DFT results

| formula | space group | case | functional | remark | result |
|---|---|---|---|---|---|
| amorphous In-Ga-Zn oxide (In:Ga:Zn = 10:1:1) | - | O atom (bonded to 3 In at 2.06 to 2.15 Å), defect-free, quenched sample 5 | LAK on r2SCAN geometries | such values missed their lab check; a learned potential made the glass | NQCC C_Q for ¹⁷O 4.99 MHz |
| added Be atom in a-Ti47N33O20 | - | geometry-optimized from the largest cavities, site average | PBEsol on r2SCAN geometries | not checked against measurements; a learned potential made the glass; the glass settled further at some sites | E_sol (ref. bulk Be) -0.36 eV |
| gas-phase dissociation Hf(NMe2)3(OAc) → Hf(NMe2)2(OAc) + NMe2 | - | - | ωB97M-V//ωB97X-D3(BJ) | not checked against measurements | 0 K bond dissociation energy 4.21 eV |
| vitreous Nb2O5 | - | reaction Nb-O + NH3 → Nb-NH2 + H-O of one molecule with one Nb-O bond, site selected as typical, Nb–O distance 2 Å, first shell of 6 O for the attacked Nb and 2 Nb for the leaving O, Nb–O–Nb = 148° | transition-state theory on r2SCAN+rVV10 | not checked against measurements; a learned potential made the glass; other bonds change too; the search is unsure in glasses with a metal; the attacked bond doesn't fully break; no tunnelling or back reaction | common logarithm of the rate per bond in s⁻¹ at sorption equilibrium with 1 bar of gas at 400 °C -6.3; common logarithm of the rate per bond in s⁻¹ at sorption equilibrium with 1 bar of gas at 900 °C -1.7 |
| wurtzite AlN | P63mc | interstitial O, net spin 1 μB at charge -1 and 0 μB at charge -2, in a metastable form at charge -2 | r2SCAN meta-GGA | one charge is never the lowest (negative U); such values missed their lab check | relaxation energy in charge state -1, from the equilibrium geometry of charge state -2 1.42 eV; relaxation energy in charge state -2, from the equilibrium geometry of charge state -1 1.72 eV |
| a-SiCN:H with 21 at.% H (modeled as Si46N32C26H28) | - | one HCl molecule, at one cell's bottleneck, in a ring of 10 Si, 6 C and 4 N atoms, centred 1.77 Å from the nearest atom of the undisturbed glass, closest contact H to H 1.42 Å, at the transition state | r2SCAN+rVV10 | the glass is a bond-switching model; for the intact gas, which may also react with the glass | net AIM charge on the molecule -0.05 e; bond length r of the molecule 1.314 Å; max. glass-atom displacement 0.64 Å; deformation energy of the glass 0.63 eV |
| lone Al adatom on 1.5% biaxially compressed Au(111) | - | - | DFT (PBEsol) | not checked against measurements | activation energy for adatom hopping along the easiest direction 0.113 eV; exchange diffusion barrier with a surface atom 0.367 eV |
| isolated rhenium adatom at a B step on Re(0001) | - | - | transition-state theory on PBEsol with r2SCAN+rVV10's prefactor | the same calculation in r2SCAN+rVV10 missed its lab check on barriers | k_terrace per path for hopping (T = 25 °C) 2900 s⁻¹; k_terrace per path for hopping (T = 100 °C) 180000 s⁻¹; k_terrace per path for hopping (T = 250 °C) 2e+07 s⁻¹; k_terrace per path for hopping (T = 400 °C) 2.7e+08 s⁻¹ |
| gaseous La(NH2)(NMe2)2⁺ | - | doublet, cation of: amidobis(dimethylamido)lanthanum | ωB97X-D3(BJ) | - | zero-point energy 5.029 eV |
| Ru(0001), with a quarter layer of O in hcp hollows (2×2) | - | band of the bend of CH bonded to two C and Pt (mixed with the C-C stretch of CH bonded to two C and Pt; the 5th highest in wavenumber of 7 such; one mode per cell) at the reacting site after the step Pt(MeCp)Me3 → Pt(MeCp)Me2* + Me*, cell covering 1.0 square nanometres | r2SCAN+rVV10 | the product may have lower forms | contrib. of named motion to band 48 % |
| cubic Dy2O3 | - | vanadium on the dysprosium site, Wyckoff position 24d, coordinated by 6 O at an average distance of 2.28 Å | HSE06 hybrid DFT | - | V–O nearest-neighbour bond length for charge -1 2.20 Å; V displacement from the ideal lattice site, charge state -1 0.05 Å |
| Hf(HN(CH3)2)(N(CH3)2)2Cp(NH) adsorbed on Hf/N-terminated HfN(100) | - | - | RPBE//rev-vdW-DF2 | the same calculation in rev-vdW-DF2 missed its lab check; some starts fell apart, so it may be short-lived | E_f (vs. Hf(s), CH4(g), NH3(g), H2(g)) 10.61 eV |